{"compound": "O_i point defect near the interface of a-HfO2 on a-In2O3", "system": "d = 5.0 Å from interface 2 (a-In2O3 side), In_2O_1 neighbour shell at q = +2, In_3 at q = -2, EF = EV of a-In2O3, O2 molecule reservoir", "method": "HSE06", "remark": "one site in one model; includes a wider rearrangement of the stack; not converged with the cell's size; not checked against measurements", "formation energy of the -1 charge state [eV]": 3.08, "formation energy of the -2 charge state [eV]": 4.63}
{"compound": "SiH3SiHSiH3 adsorbed on Ru/Si-terminated CsCl-type RuSi(110) precovered with 3.1 PF3 per nm²", "system": "surface cell area 0.97 nm²", "method": "optB88-vdW//rev-vdW-DF2", "remark": "the same calculation in rev-vdW-DF2 missed its lab check on clean surfaces; an adsorbate has partly split; an adsorbed state may be short-lived", "formation energy (reference species: SiH4(g), H2(g)) [eV]": -1.81}